Calculated properties

HISS run on Ag₁₀InSn [C2/m] finished: calculated electronic band gap = 0.00 eV
optB86b-vdW run on Cr₈N [Fm3̄m] finished: calculated electronic band gap = 0.00 eV
DD-RSH-CAM run on t-HfO₂ finished: calculated electronic band gap = 7.32 eV [observed: HfO2 (phase not stated): band gap 5.6 eV]
r²SCAN+rVV10 run on CuNi₃Rh₂ [Cmmm] finished: calculated electronic band gap = 0.00 eV
TM run on Pb2SnSSe2 [Imm2] finished: calculated electronic band gap = 0.00 eV
HSE06 run on Al₇As₃P₂Sb₂ [R3m] finished: calculated electronic band gap = 1.02 eV
PBEsol run on MnAlIn [Imma] (remark: not the ground state) finished: calculated electronic band gap = 0.00 eV
PBEsol+D3(BJ) run on BaAl3 [Pmmm] finished: calculated electronic band gap = 0.00 eV